{"compound": "Fe7InN2", "space_group": "Fm-3m", "system": "+1.5% biaxial strain in the (001) plane, other dimensions held", "method": "HSE06", "remark": "doubtful", "E(ε) − E(0) [meV atom⁻¹]": 3.453, "avg. in-plane stress (+ = tension) [GPa]": 3.687}
{"compound": "Ti2NbCu6Al3", "space_group": "P4/mmm", "system": "(001) biaxial strain, ε∥ = -1.5%, ε⊥ = 0", "method": "PET-OMat-S (machine-learned potential)", "E(ε) − E(0) [meV atom⁻¹]": 5.583, "avg. in-plane stress (+ = tension) [GPa]": -4.412}
{"compound": "GaAl4PAs4", "space_group": "R3m", "system": "shear strain of +2.25% between the [1-100] and [11-20] directions", "method": "PET-OMAD-S (machine-learned potential)", "E(ε) − E(0) [meV atom⁻¹]": 1.443, "shear stress [GPa]": 0.923}
{"compound": "Ga3Al4P6As", "space_group": "R3m", "system": "biaxially strained by +3.6% in the (0001) plane", "method": "r2SCAN", "E(ε) − E(0) [meV atom⁻¹]": 31.16, "avg. in-plane stress (+ = tension) [GPa]": 6.371}
{"compound": "Ge6Se5Te", "space_group": "C2/m", "system": "ε = +1% along [010], all other strain components zero", "method": "r2SCAN", "E(ε) − E(0) [meV atom⁻¹]": 0.657, "stress along the uniaxial loading direction (positive for tension) [GPa]": 1.053}
{"compound": "stannite Cu2CdGeSe4", "system": "+1.2% strain applied along the [110] axis", "method": "SOGGA", "E(ε) − E(0) [meV atom⁻¹]": 0.654, "stress along the uniaxial loading direction (positive for tension) [GPa]": 0.818}
{"compound": "WMoS3Se", "system": "sheet, +1% uniaxial strain in its plane, at right angles to a shortest lattice vector", "method": "Stillinger-Weber (force field)", "E(ε) − E(0) [meV atom⁻¹]": 0.992, "2D uniaxial stress σ (positive in tension) [N/m]": 1.085}
{"compound": "Cs2AuBi", "space_group": "Cmcm", "system": "biaxially strained by +3% in the (001) plane", "method": "r2SCAN", "E(ε) − E(0) [meV atom⁻¹]": 5.637, "avg. in-plane stress (+ = tension) [GPa]": 0.664}
{"compound": "TlCu3Se2", "space_group": "C2/m", "system": "biaxially strained by -1.5% in the (001) plane", "method": "r2SCAN", "E(ε) − E(0) [meV atom⁻¹]": 2.013, "avg. in-plane stress (+ = tension) [GPa]": -1.125}
{"compound": "Y2CuZn4Ga3", "space_group": "P-4m2", "system": "(100) biaxial strain, ε∥ = +2%, ε⊥ = 0", "method": "SevenNet-0 (machine-learned potential)", "E(ε) − E(0) [meV atom⁻¹]": 7.467, "avg. in-plane stress (+ = tension) [GPa]": 3.166}
{"compound": "BiNi2GaO6", "space_group": "R3", "system": "biaxially strained by -3.6% in the (11-20) plane", "method": "MACE-MPA-0 (machine-learned potential)", "E(ε) − E(0) [meV atom⁻¹]": 27.61, "avg. in-plane stress (+ = tension) [GPa]": -11.34}
{"compound": "Sc5Ge3", "space_group": "P63/mcm", "system": "+2.4% strain applied along the [1-100] axis", "method": "PET-OMAD-S (machine-learned potential)", "E(ε) − E(0) [meV atom⁻¹]": 5.753, "stress along the uniaxial loading direction (positive for tension) [GPa]": 3.875}
{"compound": "In8AlGaAs10", "space_group": "Cm", "system": "+1% strain applied along the [010] axis", "method": "r2SCAN", "E(ε) − E(0) [meV atom⁻¹]": 0.710, "stress along the uniaxial loading direction (positive for tension) [GPa]": 0.846}
{"compound": "Ga3AlPAs3", "space_group": "Pmm2", "system": "-1.5% uniaxial strain along [100]", "method": "PET-OMat-S (machine-learned potential)", "E(ε) − E(0) [meV atom⁻¹]": 1.781, "stress along the uniaxial loading direction (positive for tension) [GPa]": -1.669}
{"compound": "Pd7In", "space_group": "I4/mmm", "system": "-1.5% strain applied along the [001] axis", "method": "r2SCAN", "remark": "doubtful", "E(ε) − E(0) [meV atom⁻¹]": 0.820}
{"compound": "Heusler MnCo2Ge", "system": "biaxially strained by -2% in the (111) plane", "method": "SevenNet-0 (machine-learned potential)", "E(ε) − E(0) [meV atom⁻¹]": 6.557, "avg. in-plane stress (+ = tension) [GPa]": -4.844}
{"compound": "Cr3Ge", "space_group": "Pm-3n", "system": "(111) biaxial strain, ε∥ = -4.5%, ε⊥ = 0", "method": "r2SCAN", "E(ε) − E(0) [meV atom⁻¹]": 101.8, "avg. in-plane stress (+ = tension) [GPa]": -34.44}
{"compound": "Fe2Ni", "space_group": "Immm", "system": "(010) biaxial strain, ε∥ = +2%, ε⊥ = 0", "method": "MACE-MPA-0 (machine-learned potential)", "E(ε) − E(0) [meV atom⁻¹]": 8.430, "avg. in-plane stress (+ = tension) [GPa]": 5.596}
{"compound": "Sc6AsN5", "space_group": "P31m", "system": "(0001) biaxial strain, ε∥ = +1%, ε⊥ = 0", "method": "LDA", "remark": "doubtful: it relaxed to a cell whose proportions differ from the given one's by over 8%", "E(ε) − E(0) [meV atom⁻¹]": 3.075, "avg. in-plane stress (+ = tension) [GPa]": 3.241}
{"compound": "Ga4AlAs2Sb3", "space_group": "Imm2", "system": "(100) biaxial strain, ε∥ = +2%, ε⊥ = 0", "method": "PBEsol", "E(ε) − E(0) [meV atom⁻¹]": 8.334, "avg. in-plane stress (+ = tension) [GPa]": 2.575}
{"compound": "D024 TiPt3", "system": "(10-10) biaxial strain, ε∥ = +1.5%, ε⊥ = 0", "method": "r2SCAN", "remark": "doubtful", "E(ε) − E(0) [meV atom⁻¹]": 11.81}
{"compound": "CdHgOTe", "space_group": "P-4", "system": "biaxially strained by +1.5% in the (001) plane", "method": "PBEsol", "E(ε) − E(0) [meV atom⁻¹]": 0.857, "avg. in-plane stress (+ = tension) [GPa]": 0.380}
{"compound": "SrNiO3", "space_group": "P63mc", "system": "-2.25% biaxial strain in the (11-20) plane, other dimensions held", "method": "r2SCAN", "E(ε) − E(0) [meV atom⁻¹]": 9.455, "avg. in-plane stress (+ = tension) [GPa]": -5.710}
{"compound": "K2NiF4-type Ca2GeO4", "system": "+1% strain applied along the [110] axis", "method": "vdW-DF-cx", "E(ε) − E(0) [meV atom⁻¹]": 0.756, "stress along the uniaxial loading direction (positive for tension) [GPa]": 2.004}